Computed values

[HSE12] LiAg₃Pb₄Te₄F₄ (space group #121) (remark: doubtful: it includes the strain energy of another functional's geometry): enthalpy of mixing ΔH_mix from the P4/nmm end members AgPbTeF and LiPbTeF = -3.044 meV per atom
[WC] Ag2SiTe3 (space group Cm): theoretical E_gap = 0.0 eV
[PBEsol] NaBi₂NbO₆ (space group #14): Debye temperature from elastic constants = 324.1 K
[PBEsol] Zr₃PtNi₂Zn₃(10-10) (space group #189), 12.0 Å slab: surface energy = 2.2 J m⁻²
[SevenNet-0 (machine-learned potential)] AgPtCu₁₀ (space group #139): bulk elastic modulus = 139 GPa
[PBEsol] Zn₂PbSnTe₄ (space group #10): Debye temperature from elastic constants = 175.4 K
[HISS] Ga₂SiS(110) (space group #122), 9.8 Å slab: theoretical direct band gap = 1.703 eV
[r²SCAN] La₂AsTe (space group #160), I substitutional on Te, 1 out of 13: substitution energy = 0.5 eV